Computed values

We ran r²SCAN with HSE06 band edges on a Ni atom occupying a Ti lattice site (NiTi) in SrTiO<sub>3</sub> [Imma] (in the growth limit that most favours this defect) (remark: further charges may be stable; By its imaginary polar vibration the perfect crystal would distort at 0 K, and these numbers are for the undistorted form) and found that its energy of formation for net charge 0 with the electron chemical potential at the VBM is 0.68 eV, its energy of formation for net charge -1 with the electron chemical potential at the VBM is 2.16 eV and its energy of formation for net charge -2 with the electron chemical potential at the VBM is 3.54 eV.
We ran DD-RSH-CAM on H in an interstitial position (H<sub>i</sub>) in Ruddlesden-Popper Sr<sub>2</sub>HfO<sub>4</sub> [I4/mmm] (remark: The perfect crystal gains by a distortion that a defect or a carrier set off in another calculation, so it is probably unstable at 0 K, and these numbers are for the undistorted form) and found that its transition level ε(1+/1-) measured from the VBM is 4.26 eV and its transition level ε(1+/1-) measured down from the CBM is 2.45 eV.
When B on C's site in SiC [P3m1] (site 1b at 1/3 2/3 0.35, in the growth that favours it most) is calculated with r²SCAN with HSE06 band edges (remark: further charges may be stable), the energy of formation for net charge 0 with the electron chemical potential at the VBM is 1.96 eV and the energy of formation for net charge -1 with the electron chemical potential at the VBM is 2.92 eV.
We ran r²SCAN+rVV10 with HSE06 band edges on a Sb atom occupying a Sn lattice site (SbSn) in ordered Mg<sub>0.5</sub>Hg<sub>0.5</sub>SnAs<sub>2</sub> [I-4] (2d position, fractional coordinates 0, 0.5, 0.75) and found that its transition level ε(1+/0) measured from the VBM is 0.45 eV and its transition level ε(1+/0) measured down from the CBM is 0.00 eV.
We ran r²SCAN on a (100) slab of ScHf<sub>6</sub>N<sub>8</sub> [Fm-3m] (top layer Hf<sub>4</sub>N<sub>4</sub>, then ScHf<sub>2</sub>N<sub>4</sub> and, on the other side, top layer ScHf<sub>2</sub>N<sub>4</sub>, then Hf<sub>4</sub>N<sub>4</sub>) and found that its mean surface excess energy per unit area is 1.61 J m⁻² and its mean tensile surface stress τ (in-plane average) is 3.1 N/m.
When a native O interstitial (O<sub>i</sub>) in RbMoO<sub>3</sub>(IO<sub>3</sub>) [Pna2<sub>1</sub>] is calculated with r²SCAN with HSE06 band edges, the unpaired electron number in the q = +2 state is 2, the unpaired electron number in the q = +1 state is 1, the unpaired electron number in the q = 0 state is 0.00 and the unpaired electron number in the q = -2 state is 0.00.
We ran r²SCAN on the (100) surface of Y2MgGe2 [P4/mbm] (ending in half a plane of Mg over Ge) and found that its tensile surface stress τ averaged over in-plane directions is 0.7 N/m.
When Cl in an interstitial position (Cl<sub>i</sub>) in diamond-cubic Ge [Fd-3m] (in the growth limit that most favours this defect) is calculated with r²SCAN with HSE06 band edges, the formation energy ΔE<sub>f</sub> with the Fermi level at the center of the bandgap is 3.14 eV.
We ran r²SCAN on a (101) slab of Pd<sub>5</sub>AlSi [P4/mmm] (top layer half a layer of Pd, then Pd and Pd) and found that its tensile surface stress τ averaged over in-plane directions is 1.8 N/m.
When Ag<sub>2</sub>NiRhF<sub>8</sub> [P2/m] is calculated with r²SCAN, the distance between the nearest nickel and fluorine atoms is 1.89 Å, the distance between the nearest rhodium and fluorine atoms is 1.97 Å and the distance between the nearest silver and fluorine atoms is 2.25 Å.
We ran r²SCAN on a neutral Zn vacancy defect (Va<sub>Zn</sub>) in Zn<sub>3</sub>V<sub>2</sub>O<sub>8</sub> [Cmce] (4a site (0, 0, 0), Zn-rich conditions) and found that its energy of formation is 5.9 eV.
We ran r²SCAN+rVV10 on a (001) slab of ordered MgTe<sub>0.75</sub>Se<sub>0.25</sub> [P-4m2] (top layer half a layer of Mg, then Te, Mg, Te, Mg and Se, from the bulk band edges) and found that its ionization energy is 5.9 eV.